Cu1 In2 P1 Se2 (No. 119) / r²SCAN+rVV10 / calculated band-gap energy: 0.1 eV
B1 Mg2 O5 Ti1 (No. 55) / HSE06 / calculated minimum direct band gap: 2.81 eV